Computed values

crystal & space group & method & result \\
\hline
triclinic InCrBF$_{6}$ & P1 & DFT-HSE06 & largest magnitude of the magnetisation integrated over one Cr-centred atomic sphere 3.03 μB \\
trigonal sodium barium vanadium fluoride (NaBaVF$_{6}$) & P312 & DFT-HSE06 & largest magnitude of the magnetisation integrated over one V-centred atomic sphere 1.55 μB \\
triclinic thallium copper zirconium chloride (TlCu$_{2}$ZrCl$_{8}$) & P$\bar{1}$ & DFT-HSE06 & largest magnitude of the magnetisation integrated over one Cu-centred atomic sphere 0.35 μB \\
Sr3La2CoFe4O15 & R-3m & DFT-HSE06 & largest magnitude of the magnetisation integrated over one Fe-centred atomic sphere 3.71 μB; largest magnitude of the magnetisation integrated over one Co-centred atomic sphere 1.78 μB \\
Rb3Ag2NiCl8 & P-3m1 & DFT-HSE06 & largest magnitude of the magnetisation integrated over one Ni-centred atomic sphere 1.52 μB; largest magnitude of the magnetisation integrated over one Ag-centred atomic sphere 0.11 μB \\
tetragonal barium yttrium manganese oxide (Ba$_{5}$Y$_{8}$Mn$_{4}$O$_{21}$) & I4/m & DFT-HSE06 & largest magnitude of the magnetisation integrated over one Mn-centred atomic sphere 3.98 μB \\
cubic barium iron platinum oxide (Ba$_{2}$FePtO$_{6}$) & Fm$\bar{3}$m & DFT-HSE06 & largest magnitude of the magnetisation integrated over one Fe-centred atomic sphere 3.99 μB; largest magnitude of the magnetisation integrated over one Pt-centred atomic sphere 0.42 μB; largest magnitude of the magnetisation integrated over one O-centred atomic sphere 0.20 μB \\
trigonal barium cobalt plutonium oxide (BaCoPuO$_{6}$) & P$\bar{3}$1c & DFT-HSE06 & largest magnitude of the magnetisation integrated over one Pu-centred atomic sphere 1.36 μB; largest magnitude of the magnetisation integrated over one O-centred atomic sphere 0.10 μB \\
monoclinic silver magnesium chromium oxide (AgMgCr$_{2}$O$_{8}$) & C2/m & DFT-HSE06 & largest magnitude of the magnetisation integrated over one Ag-centred atomic sphere 0.51 μB \\
tetragonal MnRbI$_{2}$Cl & P4/mmm & DFT-HSE06 & largest magnitude of the magnetisation integrated over one Mn-centred atomic sphere 4.41 μB \\
triclinic manganese molybdenum fluoride (MnMo$_{2}$F$_{12}$) & P$\bar{1}$ & DFT-HSE06 & largest magnitude of the magnetisation integrated over one Mn-centred atomic sphere 4.24 μB; largest magnitude of the magnetisation integrated over one Mo-centred atomic sphere 0.50 μB \\
CuTi2O2(PO4)2 & P21/c & DFT-HSE06 & largest magnitude of the magnetisation integrated over one Cu-centred atomic sphere 0.77 μB \\
monoclinic lithium cadmium molybdenum fluoride (Li$_{2}$CdMoF$_{8}$) & C2/m & DFT-HSE06 & largest magnitude of the magnetisation integrated over one Mo-centred atomic sphere 1.08 μB \\
trigonal yttrium zirconium nitride (Y$_{3}$Zr$_{2}$N$_{4}$) & P$\bar{3}$m1 & DFT-HSE06 & largest magnitude of the magnetisation integrated over one Y-centred atomic sphere 0.12 μB \\
triclinic indium uranium tin bromide (In$_{2}$USnBr$_{8}$) & P$\bar{1}$ & DFT-HSE06 & largest magnitude of the magnetisation integrated over one U-centred atomic sphere 1.94 μB \\
monoclinic CuC$_{32}$N$_{8}$Cl$_{16}$ & C2/m & DFT-HSE06 & largest magnitude of the magnetisation integrated over one Cu-centred atomic sphere 0.70 μB \\